[r²SCAN] Σ13 (320)[001] symmetric tilt grain boundary in bcc Ta: shortest Ta-Ta distance = 2.61 Å